Calculations on gaseous FeO (name: iron monoxide) with r2SCAN-D4//ωB97X-D3(BJ) yield an adiabatic electron affinity of 1.38 eV.